Relaxed structures from a DFT study of an adlayer of EtCp on Ir(100)

They can include metastable forms and reference structures, such as a clean host or a free molecule. Learned potentials proposed many of the starting structures, and made any amorphous part.

A slab (C21H27Ir80), relaxed in rev-vdW-DF2 with the first 48 atoms held:
128
Lattice="10.9144 0 0 0 10.9144 0 0 0 30" pbc="T T F"
Ir 0 0 6
Ir 2.729 0 6
Ir 5.457 0 6
Ir 8.186 0 6
Ir 0 2.729 6
Ir 2.729 2.729 6
Ir 5.457 2.729 6
Ir 8.186 2.729 6
Ir 0 5.457 6
Ir 2.729 5.457 6
Ir 5.457 5.457 6
Ir 8.186 5.457 6
Ir 0 8.186 6
Ir 2.729 8.186 6
Ir 5.457 8.186 6
Ir 8.186 8.186 6
Ir 1.364 1.364 7.929
Ir 4.093 1.364 7.929
Ir 6.822 1.364 7.929
Ir 9.55 1.364 7.929
Ir 1.364 4.093 7.929
Ir 4.093 4.093 7.929
Ir 6.822 4.093 7.929
Ir 9.55 4.093 7.929
Ir 1.364 6.822 7.929
Ir 4.093 6.822 7.929
Ir 6.822 6.822 7.929
Ir 9.55 6.822 7.929
Ir 1.364 9.55 7.929
Ir 4.093 9.55 7.929
Ir 6.822 9.55 7.929
Ir 9.55 9.55 7.929
Ir 0 0 9.859
Ir 2.729 0 9.859
Ir 5.457 0 9.859
Ir 8.186 0 9.859
Ir 0 2.729 9.859
Ir 2.729 2.729 9.859
Ir 5.457 2.729 9.859
Ir 8.186 2.729 9.859
Ir 0 5.457 9.859
Ir 2.729 5.457 9.859
Ir 5.457 5.457 9.859
Ir 8.186 5.457 9.859
Ir 0 8.186 9.859
Ir 2.729 8.186 9.859
Ir 5.457 8.186 9.859
Ir 8.186 8.186 9.859
Ir 6.805 1.347 11.849
Ir 1.357 1.363 11.82
Ir 4.094 1.354 11.832
Ir 9.531 1.388 11.834
Ir 1.351 4.102 11.802
Ir 4.092 4.09 11.811
Ir 6.833 4.082 11.805
Ir 9.55 4.093 11.846
Ir 1.363 6.82 11.836
Ir 4.086 6.826 11.822
Ir 6.829 6.826 11.817
Ir 9.571 6.799 11.824
Ir 6.815 9.55 11.824
Ir 1.364 9.551 11.809
Ir 4.101 9.557 11.795
Ir 9.548 9.552 11.791
Ir 2.71 2.743 13.647
Ir 5.476 5.447 13.641
Ir 8.212 8.192 13.625
Ir 10.897 8.216 13.634
Ir 8.215 10.889 13.63
Ir 10.898 10.9 13.63
Ir 0.036 2.717 13.687
Ir 5.433 2.747 13.674
Ir 2.756 5.451 13.683
Ir 8.155 5.479 13.683
Ir 10.903 5.475 13.736
Ir 2.737 8.223 13.668
Ir 5.446 8.178 13.665
Ir 2.717 10.894 13.665
Ir 8.196 2.705 13.754
Ir 5.493 10.911 13.786
C 2.207 3.292 15.636
C 6.002 4.915 15.626
C 3.342 8.815 15.635
C 0.694 3.181 15.694
C 5.686 3.45 15.678
C 8.045 3.678 15.748
C 0.197 4.598 15.736
C 2.563 4.747 15.699
C 7.508 5.071 15.695
C 4.822 8.539 15.677
C 3.181 10.315 15.667
C 6.962 2.74 15.766
C 1.321 5.5 15.763
C 4.545 10.887 15.796
C 5.523 9.833 15.851
H 1.255 6.529 16.115
H 7.048 1.732 16.162
H 7.508 9.126 16.222
H 4.705 0.946 16.263
H 2.751 2.611 16.308
H 4.838 3.109 16.279
H 8.976 3.448 16.256
H 10.208 4.863 16.277
H 3.432 5.083 16.27
H 5.434 5.57 16.304
H 5.163 7.691 16.283
H 2.715 8.246 16.339
H 2.388 10.72 16.309
H 0.728 1.219 16.533
H 10.044 1.914 16.546
H 9.044 6.379 16.529
H 7.425 7.034 16.512
H 7.332 10.846 16.465
C 6.817 9.887 16.623
C 0.188 2.163 16.715
C 7.991 6.108 16.703
C 6.578 9.661 18.122
C 0.4 2.626 18.163
C 7.789 5.659 18.157
H 6.1 8.688 18.31
H 1.459 2.851 18.363
H 10.736 3.538 18.383
H 8.387 4.764 18.39
H 6.734 5.413 18.358
H 5.927 10.442 18.544
H 7.533 9.679 18.669
H 0.081 1.847 18.872
H 8.088 6.455 18.855

A slab (C21H27Ir80), relaxed in rev-vdW-DF2 with the first 48 atoms held:
128
Lattice="10.9144 0 0 0 10.9144 0 0 0 30" pbc="T T F"
Ir 0 0 6
Ir 2.729 0 6
Ir 5.457 0 6
Ir 8.186 0 6
Ir 0 2.729 6
Ir 2.729 2.729 6
Ir 5.457 2.729 6
Ir 8.186 2.729 6
Ir 0 5.457 6
Ir 2.729 5.457 6
Ir 5.457 5.457 6
Ir 8.186 5.457 6
Ir 0 8.186 6
Ir 2.729 8.186 6
Ir 5.457 8.186 6
Ir 8.186 8.186 6
Ir 1.364 1.364 7.929
Ir 4.093 1.364 7.929
Ir 6.822 1.364 7.929
Ir 9.55 1.364 7.929
Ir 1.364 4.093 7.929
Ir 4.093 4.093 7.929
Ir 6.822 4.093 7.929
Ir 9.55 4.093 7.929
Ir 1.364 6.822 7.929
Ir 4.093 6.822 7.929
Ir 6.822 6.822 7.929
Ir 9.55 6.822 7.929
Ir 1.364 9.55 7.929
Ir 4.093 9.55 7.929
Ir 6.822 9.55 7.929
Ir 9.55 9.55 7.929
Ir 0 0 9.859
Ir 2.729 0 9.859
Ir 5.457 0 9.859
Ir 8.186 0 9.859
Ir 0 2.729 9.859
Ir 2.729 2.729 9.859
Ir 5.457 2.729 9.859
Ir 8.186 2.729 9.859
Ir 0 5.457 9.859
Ir 2.729 5.457 9.859
Ir 5.457 5.457 9.859
Ir 8.186 5.457 9.859
Ir 0 8.186 9.859
Ir 2.729 8.186 9.859
Ir 5.457 8.186 9.859
Ir 8.186 8.186 9.859
Ir 6.839 1.348 11.843
Ir 1.369 1.365 11.836
Ir 4.109 1.368 11.799
Ir 9.563 1.363 11.835
Ir 1.364 4.095 11.833
Ir 4.09 4.081 11.821
Ir 6.802 4.069 11.832
Ir 9.56 4.105 11.806
Ir 1.334 6.811 11.834
Ir 4.08 6.816 11.788
Ir 6.817 6.817 11.806
Ir 9.542 6.822 11.828
Ir 1.362 9.549 11.829
Ir 4.09 9.547 11.806
Ir 6.821 9.546 11.816
Ir 9.55 9.553 11.804
Ir 2.752 5.477 13.627
Ir 5.44 5.482 13.622
Ir 2.739 8.169 13.637
Ir 5.43 8.161 13.623
Ir 5.436 10.885 13.644
Ir 2.759 0.009 13.67
Ir 8.173 0.02 13.749
Ir 2.748 2.714 13.672
Ir 10.907 2.745 13.676
Ir 8.227 2.765 13.674
Ir 8.162 5.44 13.652
Ir 8.173 8.181 13.653
Ir 10.895 8.222 13.68
Ir 0.009 10.891 13.697
Ir 5.476 2.764 13.781
Ir 0.05 5.481 13.792
C 3.437 0.628 15.615
C 8.847 3.41 15.629
C 10.203 8.814 15.627
C 4.906 0.355 15.652
C 3.259 2.122 15.669
C 10.351 3.239 15.678
C 8.579 4.891 15.658
C 8.718 8.569 15.666
C 10.426 10.307 15.718
C 9.069 0.005 15.756
C 5.58 1.659 15.772
C 4.617 2.727 15.837
C 9.886 5.552 15.783
C 8.075 9.888 15.763
C 0.034 4.595 15.865
H 2.146 4.449 16.127
H 8.915 0.976 16.224
H 6.59 1.75 16.169
H 9.98 6.546 16.201
H 7.072 10.002 16.165
H 2.843 0.04 16.317
H 10.737 2.446 16.331
H 2.46 2.482 16.325
H 4.262 4.804 16.283
H 7.753 5.26 16.279
H 1.692 6.9 16.336
H 8.314 7.763 16.29
H 10.823 8.237 16.325
H 5.233 10.43 16.276
H 8.269 2.823 16.36
H 5.911 4.262 16.567
H 0.846 0.807 16.699
C 4.857 3.961 16.673
C 1.275 4.797 16.704
H 1.339 10.022 16.761
C 0.47 10.695 16.832
C 1.549 6.217 17.19
H 1.181 4.122 17.579
H 2.475 6.237 17.785
H 0.737 6.598 17.829
C 4.538 3.709 18.154
C 10.751 10.551 18.224
H 3.486 3.422 18.297
H 9.92 0.343 18.367
H 10.356 9.534 18.378
H 5.165 2.9 18.561
H 4.724 4.616 18.75
H 0.582 10.744 19.01

A slab (C21H27Ir80), relaxed in rev-vdW-DF2 with the first 48 atoms held:
128
Lattice="10.9144 0 0 0 10.9144 0 0 0 30" pbc="T T F"
Ir 0 0 6
Ir 2.729 0 6
Ir 5.457 0 6
Ir 8.186 0 6
Ir 0 2.729 6
Ir 2.729 2.729 6
Ir 5.457 2.729 6
Ir 8.186 2.729 6
Ir 0 5.457 6
Ir 2.729 5.457 6
Ir 5.457 5.457 6
Ir 8.186 5.457 6
Ir 0 8.186 6
Ir 2.729 8.186 6
Ir 5.457 8.186 6
Ir 8.186 8.186 6
Ir 1.364 1.364 7.929
Ir 4.093 1.364 7.929
Ir 6.822 1.364 7.929
Ir 9.55 1.364 7.929
Ir 1.364 4.093 7.929
Ir 4.093 4.093 7.929
Ir 6.822 4.093 7.929
Ir 9.55 4.093 7.929
Ir 1.364 6.822 7.929
Ir 4.093 6.822 7.929
Ir 6.822 6.822 7.929
Ir 9.55 6.822 7.929
Ir 1.364 9.55 7.929
Ir 4.093 9.55 7.929
Ir 6.822 9.55 7.929
Ir 9.55 9.55 7.929
Ir 0 0 9.859
Ir 2.729 0 9.859
Ir 5.457 0 9.859
Ir 8.186 0 9.859
Ir 0 2.729 9.859
Ir 2.729 2.729 9.859
Ir 5.457 2.729 9.859
Ir 8.186 2.729 9.859
Ir 0 5.457 9.859
Ir 2.729 5.457 9.859
Ir 5.457 5.457 9.859
Ir 8.186 5.457 9.859
Ir 0 8.186 9.859
Ir 2.729 8.186 9.859
Ir 5.457 8.186 9.859
Ir 8.186 8.186 9.859
Ir 6.839 1.348 11.842
Ir 1.369 1.364 11.835
Ir 4.108 1.368 11.799
Ir 9.563 1.362 11.835
Ir 1.365 4.095 11.829
Ir 4.09 4.081 11.82
Ir 6.803 4.069 11.832
Ir 9.559 4.104 11.806
Ir 1.336 6.813 11.831
Ir 4.08 6.815 11.789
Ir 6.818 6.818 11.806
Ir 9.542 6.821 11.831
Ir 1.363 9.549 11.829
Ir 4.09 9.547 11.807
Ir 6.82 9.545 11.817
Ir 9.55 9.552 11.805
Ir 2.752 5.478 13.627
Ir 5.439 5.483 13.621
Ir 2.739 8.169 13.638
Ir 5.43 8.161 13.623
Ir 5.435 10.886 13.644
Ir 2.759 0.011 13.672
Ir 8.175 0.02 13.746
Ir 2.748 2.717 13.673
Ir 10.908 2.745 13.675
Ir 8.226 2.76 13.673
Ir 8.155 5.439 13.656
Ir 8.173 8.182 13.655
Ir 10.898 8.221 13.682
Ir 0.011 10.89 13.698
Ir 5.476 2.765 13.779
Ir 0.049 5.474 13.773
C 3.43 0.638 15.616
C 8.846 3.388 15.634
C 10.213 8.805 15.633
C 4.899 0.356 15.652
C 3.263 2.134 15.669
C 10.356 3.248 15.676
C 8.544 4.86 15.662
C 8.726 8.562 15.668
C 10.432 10.3 15.72
C 5.581 1.654 15.769
C 4.626 2.729 15.834
C 0.009 4.622 15.824
C 9.833 5.55 15.754
C 8.081 9.88 15.759
C 9.075 10.912 15.752
H 8.92 0.967 16.22
H 6.594 1.737 16.163
H 9.923 6.544 16.172
H 7.077 9.994 16.159
H 2.834 0.055 16.32
H 2.467 2.503 16.328
H 10.761 2.467 16.332
H 2.099 4.444 16.306
H 4.222 4.781 16.339
H 7.714 5.219 16.281
H 8.315 7.76 16.293
H 10.836 8.225 16.331
H 5.222 10.428 16.275
H 8.283 2.786 16.365
H 5.903 4.298 16.531
H 1.411 6.03 16.601
H 0.841 0.814 16.69
C 4.869 3.954 16.68
C 1.202 4.951 16.688
H 1.34 10.032 16.778
C 0.469 10.703 16.836
C 4.635 3.653 18.168
C 0.947 4.579 18.156
C 10.743 10.578 18.226
H 3.616 3.277 18.346
H 0.816 3.493 18.282
H 9.909 0.37 18.354
H 10.348 9.563 18.394
H 5.341 2.89 18.531
H 0.037 5.071 18.534
H 4.77 4.561 18.774
H 1.79 4.893 18.788
H 0.569 10.785 19.012

A slab (C21H27Ir80), relaxed in rev-vdW-DF2 with the first 48 atoms held:
128
Lattice="10.9144 0 0 0 10.9144 0 0 0 30" pbc="T T F"
Ir 0 0 6
Ir 2.729 0 6
Ir 5.457 0 6
Ir 8.186 0 6
Ir 0 2.729 6
Ir 2.729 2.729 6
Ir 5.457 2.729 6
Ir 8.186 2.729 6
Ir 0 5.457 6
Ir 2.729 5.457 6
Ir 5.457 5.457 6
Ir 8.186 5.457 6
Ir 0 8.186 6
Ir 2.729 8.186 6
Ir 5.457 8.186 6
Ir 8.186 8.186 6
Ir 1.364 1.364 7.929
Ir 4.093 1.364 7.929
Ir 6.822 1.364 7.929
Ir 9.55 1.364 7.929
Ir 1.364 4.093 7.929
Ir 4.093 4.093 7.929
Ir 6.822 4.093 7.929
Ir 9.55 4.093 7.929
Ir 1.364 6.822 7.929
Ir 4.093 6.822 7.929
Ir 6.822 6.822 7.929
Ir 9.55 6.822 7.929
Ir 1.364 9.55 7.929
Ir 4.093 9.55 7.929
Ir 6.822 9.55 7.929
Ir 9.55 9.55 7.929
Ir 0 0 9.859
Ir 2.729 0 9.859
Ir 5.457 0 9.859
Ir 8.186 0 9.859
Ir 0 2.729 9.859
Ir 2.729 2.729 9.859
Ir 5.457 2.729 9.859
Ir 8.186 2.729 9.859
Ir 0 5.457 9.859
Ir 2.729 5.457 9.859
Ir 5.457 5.457 9.859
Ir 8.186 5.457 9.859
Ir 0 8.186 9.859
Ir 2.729 8.186 9.859
Ir 5.457 8.186 9.859
Ir 8.186 8.186 9.859
Ir 4.073 1.345 11.829
Ir 1.353 1.379 11.842
Ir 6.813 1.366 11.813
Ir 9.554 1.371 11.824
Ir 1.361 4.098 11.823
Ir 4.092 4.097 11.792
Ir 6.826 4.098 11.814
Ir 9.553 4.089 11.798
Ir 1.373 6.817 11.819
Ir 4.116 6.847 11.831
Ir 6.827 6.821 11.841
Ir 9.542 6.809 11.832
Ir 6.807 9.54 11.8
Ir 9.548 9.548 11.81
Ir 1.374 9.558 11.804
Ir 4.09 9.552 11.844
Ir 5.441 2.745 13.624
Ir 2.759 2.758 13.632
Ir 2.754 5.448 13.632
Ir 5.441 5.431 13.637
Ir 0.017 8.193 13.642
Ir 8.165 10.905 13.639
Ir 2.737 0.021 13.744
Ir 5.486 0.026 13.678
Ir 8.177 2.743 13.656
Ir 8.193 5.413 13.716
Ir 10.903 5.459 13.67
Ir 2.694 8.172 13.684
Ir 5.443 8.169 13.741
Ir 8.207 8.197 13.683
Ir 10.887 10.894 13.673
Ir 0.032 2.716 13.754
C 0.537 8.732 15.629
C 7.646 10.406 15.632
C 8.683 3.235 15.657
C 8.79 4.748 15.708
C 10.278 5.056 15.668
C 6.676 8.232 15.744
C 2.047 8.613 15.695
C 7.955 8.938 15.681
C 5.598 9.177 15.73
C 2.548 10.026 15.746
C 0.185 10.187 15.683
C 6.14 10.567 15.693
C 1.435 0.02 15.762
C 10.059 2.693 15.771
C 0.084 3.776 15.784
H 1.508 1.043 16.128
H 6.565 7.226 16.129
H 10.25 1.725 16.233
H 1.105 3.713 16.162
H 6.024 5.244 16.18
H 4.67 8.939 16.236
H 8.217 0.152 16.301
H 7.92 2.781 16.301
H 10.617 5.897 16.288
H 10.896 8.062 16.303
H 8.799 8.581 16.278
H 3.454 10.292 16.281
H 10.231 10.509 16.264
H 4.573 0.924 16.512
H 6.161 1.643 16.459
H 2.022 6.637 16.507
H 3.617 7.348 16.536
C 5.637 0.698 16.681
C 2.555 7.584 16.704
C 8.088 5.367 16.916
H 8.245 6.457 16.902
C 6.608 5.031 17.097
H 6.455 3.964 17.318
H 8.639 5.006 17.81
H 6.175 5.605 17.931
C 5.869 0.289 18.142
C 2.335 8.027 18.157
H 6.934 0.093 18.341
H 1.274 8.24 18.358
H 2.906 8.94 18.39
H 5.311 10.288 18.395
H 5.538 1.084 18.826
H 2.66 7.241 18.856

A slab (C28H36Ir80), relaxed in rev-vdW-DF2 with the first 48 atoms held:
144
Lattice="10.9144 0 0 0 10.9144 0 0 0 30" pbc="T T F"
Ir 0 0 6
Ir 2.729 0 6
Ir 5.457 0 6
Ir 8.186 0 6
Ir 0 2.729 6
Ir 2.729 2.729 6
Ir 5.457 2.729 6
Ir 8.186 2.729 6
Ir 0 5.457 6
Ir 2.729 5.457 6
Ir 5.457 5.457 6
Ir 8.186 5.457 6
Ir 0 8.186 6
Ir 2.729 8.186 6
Ir 5.457 8.186 6
Ir 8.186 8.186 6
Ir 1.364 1.364 7.929
Ir 4.093 1.364 7.929
Ir 6.822 1.364 7.929
Ir 9.55 1.364 7.929
Ir 1.364 4.093 7.929
Ir 4.093 4.093 7.929
Ir 6.822 4.093 7.929
Ir 9.55 4.093 7.929
Ir 1.364 6.822 7.929
Ir 4.093 6.822 7.929
Ir 6.822 6.822 7.929
Ir 9.55 6.822 7.929
Ir 1.364 9.55 7.929
Ir 4.093 9.55 7.929
Ir 6.822 9.55 7.929
Ir 9.55 9.55 7.929
Ir 0 0 9.859
Ir 2.729 0 9.859
Ir 5.457 0 9.859
Ir 8.186 0 9.859
Ir 0 2.729 9.859
Ir 2.729 2.729 9.859
Ir 5.457 2.729 9.859
Ir 8.186 2.729 9.859
Ir 0 5.457 9.859
Ir 2.729 5.457 9.859
Ir 5.457 5.457 9.859
Ir 8.186 5.457 9.859
Ir 0 8.186 9.859
Ir 2.729 8.186 9.859
Ir 5.457 8.186 9.859
Ir 8.186 8.186 9.859
Ir 4.101 1.349 11.824
Ir 1.359 1.359 11.797
Ir 6.819 1.359 11.794
Ir 9.559 1.371 11.821
Ir 1.381 4.1 11.82
Ir 4.107 4.071 11.824
Ir 6.819 4.094 11.801
Ir 9.558 4.092 11.8
Ir 1.371 6.834 11.827
Ir 4.085 6.816 11.801
Ir 6.824 6.83 11.828
Ir 9.545 6.846 11.794
Ir 1.372 9.542 11.832
Ir 4.099 9.54 11.832
Ir 9.56 9.562 11.847
Ir 6.844 9.528 11.857
Ir 8.193 2.735 13.621
Ir 5.466 5.475 13.636
Ir 8.202 5.457 13.62
Ir 10.881 5.47 13.636
Ir 2.737 0.004 13.654
Ir 8.16 0.053 13.674
Ir 2.701 2.689 13.652
Ir 5.439 2.748 13.744
Ir 0.023 2.76 13.694
Ir 2.702 5.425 13.735
Ir 2.74 8.176 13.72
Ir 5.412 8.158 13.688
Ir 10.901 8.157 13.664
Ir 5.487 10.908 13.694
Ir 10.897 10.9 13.74
Ir 8.167 8.247 13.87
C 2.343 0.617 15.644
C 7.568 0.795 15.596
C 2.11 2.098 15.608
C 7.787 2.277 15.636
C 8.729 5.799 15.626
C 5.091 6 15.646
C 10.218 6.023 15.578
C 4.761 7.463 15.618
C 10.444 7.504 15.632
C 6.081 0.542 15.699
C 0 0.979 15.715
C 0.62 2.328 15.718
C 6.458 2.898 15.746
C 3.822 5.267 15.735
C 1.02 10.888 15.734
C 5.447 1.887 15.754
C 2.728 6.19 15.753
C 8.116 7.134 15.789
C 3.253 7.59 15.754
C 9.135 8.137 15.919
H 3.774 4.242 16.093
H 0.891 9.893 16.146
H 9.937 0.842 16.167
H 4.482 2.025 16.237
H 6.325 3.896 16.155
H 1.784 5.966 16.25
H 8.169 0.22 16.301
H 3.15 0.255 16.285
H 2.696 2.694 16.325
H 8.591 2.668 16.267
H 8.355 4.981 16.257
H 10.803 5.44 16.29
H 5.922 5.677 16.283
H 7.153 7.26 16.279
H 0.367 7.827 16.253
H 5.325 8.082 16.32
H 6.29 9.578 16.673
H 4.657 10.202 16.72
H 10.138 3.578 16.841
C 5.706 10.499 16.812
C 0.256 3.203 16.908
H 0.922 4.08 16.899
H 3.075 9.419 16.924
H 9.769 9.955 16.903
C 2.807 8.361 16.994
H 1.712 8.334 17.083
C 9.078 9.116 17.062
H 8.068 9.523 17.166
C 5.956 0.161 18.213
C 0.441 2.469 18.245
H 7.004 0.477 18.341
H 10.652 1.627 18.345
H 1.461 2.064 18.343
C 3.383 7.775 18.294
H 4.48 7.847 18.325
H 5.322 1.042 18.402
H 3.115 6.712 18.407
H 10.465 8.016 18.372
C 9.439 8.414 18.384
H 8.755 7.573 18.581
H 5.731 10.327 18.988
H 0.268 3.154 19.089
H 2.987 8.318 19.166
H 9.362 9.121 19.224

A slab (C28H36Ir80), relaxed in rev-vdW-DF2 with the first 48 atoms held:
144
Lattice="10.9144 0 0 0 10.9144 0 0 0 30" pbc="T T F"
Ir 0 0 6
Ir 2.729 0 6
Ir 5.457 0 6
Ir 8.186 0 6
Ir 0 2.729 6
Ir 2.729 2.729 6
Ir 5.457 2.729 6
Ir 8.186 2.729 6
Ir 0 5.457 6
Ir 2.729 5.457 6
Ir 5.457 5.457 6
Ir 8.186 5.457 6
Ir 0 8.186 6
Ir 2.729 8.186 6
Ir 5.457 8.186 6
Ir 8.186 8.186 6
Ir 1.364 1.364 7.929
Ir 4.093 1.364 7.929
Ir 6.822 1.364 7.929
Ir 9.55 1.364 7.929
Ir 1.364 4.093 7.929
Ir 4.093 4.093 7.929
Ir 6.822 4.093 7.929
Ir 9.55 4.093 7.929
Ir 1.364 6.822 7.929
Ir 4.093 6.822 7.929
Ir 6.822 6.822 7.929
Ir 9.55 6.822 7.929
Ir 1.364 9.55 7.929
Ir 4.093 9.55 7.929
Ir 6.822 9.55 7.929
Ir 9.55 9.55 7.929
Ir 0 0 9.859
Ir 2.729 0 9.859
Ir 5.457 0 9.859
Ir 8.186 0 9.859
Ir 0 2.729 9.859
Ir 2.729 2.729 9.859
Ir 5.457 2.729 9.859
Ir 8.186 2.729 9.859
Ir 0 5.457 9.859
Ir 2.729 5.457 9.859
Ir 5.457 5.457 9.859
Ir 8.186 5.457 9.859
Ir 0 8.186 9.859
Ir 2.729 8.186 9.859
Ir 5.457 8.186 9.859
Ir 8.186 8.186 9.859
Ir 9.574 1.336 11.832
Ir 1.377 1.373 11.833
Ir 4.097 1.359 11.821
Ir 6.821 1.356 11.813
Ir 1.371 4.108 11.826
Ir 4.088 4.097 11.797
Ir 6.83 4.094 11.831
Ir 9.547 4.097 11.796
Ir 1.37 6.815 11.813
Ir 4.115 6.832 11.828
Ir 6.842 6.792 11.842
Ir 9.544 6.81 11.819
Ir 6.816 9.542 11.799
Ir 9.559 9.55 11.827
Ir 1.362 9.567 11.796
Ir 4.103 9.567 11.826
Ir 5.453 2.737 13.642
Ir 8.208 2.706 13.64
Ir 10.889 2.759 13.643
Ir 0.022 8.167 13.638
Ir 2.707 8.205 13.636
Ir 8.188 8.205 13.638
Ir 5.477 0.025 13.713
Ir 2.711 2.71 13.728
Ir 5.428 5.423 13.671
Ir 10.895 5.447 13.656
Ir 2.752 5.491 13.702
Ir 5.437 8.165 13.741
Ir 2.718 10.894 13.661
Ir 8.152 10.891 13.658
Ir 10.912 0.053 13.836
Ir 8.175 5.503 13.857
C 8.829 3.026 15.632
C 5 3.304 15.636
C 10.29 3.365 15.585
C 4.824 4.797 15.62
C 10.414 4.862 15.643
C 0.667 8.465 15.625
C 2.127 8.797 15.59
C 7.77 8.78 15.624
C 2.249 10.294 15.644
C 7.546 10.263 15.605
C 3.647 2.715 15.722
C 2.674 3.762 15.71
C 3.345 5.08 15.729
C 6.448 8.134 15.725
C 5.432 9.14 15.733
C 10.863 9.739 15.738
C 6.058 10.489 15.747
C 8.114 4.305 15.756
C 9.047 5.393 15.913
C 0.877 10.831 15.881
H 1.681 3.653 16.135
H 6.314 7.134 16.132
H 3.459 1.738 16.156
H 8.509 2.177 16.249
H 7.13 4.353 16.213
H 0.345 7.613 16.231
H 8.574 8.402 16.248
H 4.459 8.988 16.195
H 9.877 9.799 16.188
H 0.007 2.824 16.284
H 5.776 2.896 16.286
H 0.299 5.259 16.285
H 5.441 5.361 16.339
H 2.751 8.25 16.297
H 3.042 10.682 16.297
H 8.16 10.858 16.3
H 1.959 6.354 16.821
C 2.986 5.97 16.907
H 3.666 6.836 16.898
C 5.729 0.399 16.984
H 4.675 0.701 17.01
H 6.33 1.32 16.965
H 1.326 1.725 16.98
C 0.68 0.837 17.06
H 10.547 1.173 17.105
C 8.895 6.273 17.136
H 9.589 7.127 17.1
H 7.877 6.672 17.223
H 2.429 4.411 18.346
C 3.144 5.242 18.251
H 7.093 10.221 18.315
C 6.043 10.553 18.283
C 1.014 0.107 18.373
H 4.157 4.825 18.364
H 10.225 5.049 18.387
C 9.203 5.457 18.404
H 5.409 9.66 18.39
H 2.061 10.682 18.392
H 8.505 4.611 18.507
H 0.372 10.137 18.506
H 2.969 5.935 19.088
H 5.867 0.283 19.158
H 0.86 0.774 19.234
H 9.106 6.089 19.299

A slab (C28H36Ir80), relaxed in rev-vdW-DF2 with the first 48 atoms held:
144
Lattice="10.9144 0 0 0 10.9144 0 0 0 30" pbc="T T F"
Ir 0 0 6
Ir 2.729 0 6
Ir 5.457 0 6
Ir 8.186 0 6
Ir 0 2.729 6
Ir 2.729 2.729 6
Ir 5.457 2.729 6
Ir 8.186 2.729 6
Ir 0 5.457 6
Ir 2.729 5.457 6
Ir 5.457 5.457 6
Ir 8.186 5.457 6
Ir 0 8.186 6
Ir 2.729 8.186 6
Ir 5.457 8.186 6
Ir 8.186 8.186 6
Ir 1.364 1.364 7.929
Ir 4.093 1.364 7.929
Ir 6.822 1.364 7.929
Ir 9.55 1.364 7.929
Ir 1.364 4.093 7.929
Ir 4.093 4.093 7.929
Ir 6.822 4.093 7.929
Ir 9.55 4.093 7.929
Ir 1.364 6.822 7.929
Ir 4.093 6.822 7.929
Ir 6.822 6.822 7.929
Ir 9.55 6.822 7.929
Ir 1.364 9.55 7.929
Ir 4.093 9.55 7.929
Ir 6.822 9.55 7.929
Ir 9.55 9.55 7.929
Ir 0 0 9.859
Ir 2.729 0 9.859
Ir 5.457 0 9.859
Ir 8.186 0 9.859
Ir 0 2.729 9.859
Ir 2.729 2.729 9.859
Ir 5.457 2.729 9.859
Ir 8.186 2.729 9.859
Ir 0 5.457 9.859
Ir 2.729 5.457 9.859
Ir 5.457 5.457 9.859
Ir 8.186 5.457 9.859
Ir 0 8.186 9.859
Ir 2.729 8.186 9.859
Ir 5.457 8.186 9.859
Ir 8.186 8.186 9.859
Ir 1.379 1.375 11.793
Ir 4.101 1.355 11.836
Ir 6.834 1.351 11.825
Ir 9.543 1.359 11.811
Ir 1.374 4.096 11.844
Ir 4.064 4.076 11.844
Ir 6.827 4.092 11.797
Ir 9.547 4.104 11.824
Ir 1.355 6.819 11.796
Ir 4.088 6.812 11.807
Ir 6.822 6.804 11.829
Ir 9.525 6.795 11.85
Ir 9.553 9.525 11.826
Ir 1.369 9.554 11.807
Ir 4.093 9.556 11.81
Ir 6.824 9.551 11.796
Ir 0.006 0.026 13.63
Ir 5.495 2.743 13.646
Ir 8.183 2.733 13.644
Ir 10.898 2.715 13.637
Ir 5.452 5.426 13.647
Ir 2.725 8.184 13.622
Ir 5.458 8.173 13.631
Ir 2.696 0.015 13.655
Ir 5.433 0.011 13.743
Ir 0.043 5.472 13.668
Ir 2.73 5.516 13.721
Ir 8.14 8.203 13.675
Ir 10.891 8.227 13.744
Ir 8.197 10.874 13.704
Ir 2.781 2.734 13.831
Ir 8.255 5.462 13.867
C 2.068 0.464 15.638
C 0.571 0.597 15.588
C 0.25 2.054 15.622
C 7.668 3.167 15.649
C 6.175 3.304 15.58
C 5.858 4.767 15.617
C 0.688 5.971 15.632
C 2.265 7.798 15.631
C 7.449 8.755 15.622
C 1.523 2.769 15.727
C 2.168 6.285 15.694
C 10.875 7.247 15.749
C 5.957 8.542 15.652
C 5.339 9.876 15.743
C 7.701 10.245 15.719
C 6.359 10.883 15.736
C 7.138 5.471 15.776
C 0.891 8.328 15.752
C 2.616 1.834 15.864
C 8.211 4.525 15.929
H 9.864 7.317 16.145
H 4.339 10.019 16.147
H 6.235 0.944 16.199
H 10.309 2.376 16.221
H 1.577 3.762 16.155
H 5.021 5.074 16.24
H 0.684 9.282 16.221
H 8.055 2.349 16.27
H 5.624 2.685 16.285
H 0.352 5.15 16.26
H 7.183 6.441 16.264
H 5.541 7.742 16.277
H 8.038 8.161 16.339
H 3.038 8.252 16.27
H 2.455 10.589 16.298
H 0.008 10.904 16.297
H 8.992 0.721 16.79
H 9.484 9.935 16.846
H 4.397 1.286 16.938
H 3.091 4.694 16.884
C 2.896 5.773 16.937
C 8.612 10.607 16.882
C 3.565 1.999 17.025
H 3.989 3.011 17.045
H 10.018 4.041 17.037
H 3.879 6.27 16.977
C 9.13 4.683 17.117
H 9.476 5.72 17.212
C 2.152 6.089 18.245
C 7.921 10.442 18.244
H 1.197 5.545 18.313
H 1.93 7.164 18.331
H 7.087 0.236 18.362
H 2.403 0.742 18.402
C 2.834 1.754 18.356
H 8.047 3.258 18.395
C 8.378 4.308 18.408
H 7.515 9.426 18.367
H 2.013 2.475 18.493
H 7.486 4.94 18.542
H 2.764 5.799 19.113
H 8.634 10.622 19.063
H 3.529 1.864 19.203
H 9.03 4.447 19.284
